When a shorted metal-ferroelectric-metal structure of Pca2_1 Hf₀.₅Zr₀.₅O₂(001) with Mo(110) as top and bottom electrodes (8 cation planes thick, ordered alloy, bcc Mo strained to fit the film, abrupt single-domain model, polarization counted from cubic fluorite, with W in place of all the outermost cations and 1 O added for each outermost cation at its top interface, polarized toward the top interface, planes counted from the interface that the polarization points away from) is calculated with r2SCAN+rVV10 (remark: not checked against measurements), the mean QTAIM charge of the cations in cation plane 7 is 2.66 e and the mean QTAIM charge of the cations in cation plane 8 is 2.15 e.